Simulation summary

At the r2SCAN+rVV10 level, a single Al adatom at a close-packed step of Rh(100) (remark: the program warned about an electronic state; the slab's magnetism may be an artefact) shows an energy at the step's foot relative to the terrace of -0.411 eV.
According to DFT-PBEsol, a single Co adatom at an A step (with a square microfacet) of Zr(0001) (remark: functionals disagree on its spin) has an energy at the step's foot relative to the terrace of -0.833 eV.
According to DFT-PBEsol, a single Cu adatom at an A step (with a square microfacet) of Re(0001) has an energy at the step's foot relative to the terrace of -0.778 eV.
At the DFT-PBEsol level, a single In adatom at an A step (with a square microfacet) of Os(0001) shows an energy at the step's foot relative to the terrace of -1.126 eV.
According to RPBE, a single Mn adatom at a B step (with a triangular microfacet) of Pt(111) has an energy at the step's foot relative to the terrace of -0.590 eV.
At the DFT-PBEsol level, a single Ru adatom at an A step (with a square microfacet), with W in every third site of its edge, of Ru(0001) (remark: the added element's arrangement is assumed) shows an energy at the step's foot relative to the terrace of -1.343 eV.
At the DFT-PBEsol level, a single Fe adatom at a close-packed step of Au(100) shows an energy at the step's foot relative to the terrace of -0.161 eV.
According to DFT-PBEsol, a single Hf atom adsorbed at the B step edge (triangular microfacet) of Ir(111) has an energy at the step's foot relative to the terrace of -1.018 eV.
According to RPBE, a single Bi adatom at an A step (with a square microfacet) of Ag(111) has an energy at the step's foot relative to the terrace of -0.644 eV.
According to RPBE, a single Al adatom at an A step (with a square microfacet) of Zn(0001) (remark: the adatom is metastable, as it's lower once it enters or rearranges the surface) has an energy at the step's foot relative to the terrace of -0.721 eV.
According to DFT-PBEsol, a single Sb adatom at a close-packed step of Nb(110) has an energy at the step's foot relative to the terrace of -0.929 eV.
According to RPBE, a single Ta atom adsorbed at the B step edge (triangular microfacet) of Hf(0001) (remark: the adatom is metastable, as it's lower once it enters or rearranges the surface) has an energy at the step's foot relative to the terrace of -1.232 eV.
At the r2SCAN+rVV10 level, a single Ni adatom at a close-packed step of V(110) (remark: the adatom is metastable, as it's lower once it enters or rearranges the surface) shows an energy at the step's foot relative to the terrace of -0.398 eV.
According to RPBE, a single Au adatom at a close-packed step of Ta(110) has an energy at the step's foot relative to the terrace of -0.137 eV.
According to RPBE, a single Bi adatom at a close-packed step of W(110) has an energy at the step's foot relative to the terrace of -0.233 eV.
According to r2SCAN+rVV10, a single Ti adatom at an A step (with a square microfacet) of Cu(111) (remark: the adatom is metastable, as it's lower once it enters or rearranges the surface) has an energy at the step's foot relative to the terrace of -0.704 eV.